AgMg2AlSe4 (I-42m) by r2SCAN+rVV10 -> calculated energy gap 2.37 eV
Ca3MnO4 (R-3m) by hybrid DFT (HSE06) -> calculated energy gap 4.27 eV
C5N4 (I-4) by hybrid DFT (HSE06) -> calculated energy gap 5.62 eV
NdPdBr (P-3m1) by hybrid DFT (HSE06) (remark: 4f levels left out) -> calculated energy gap 1.00 eV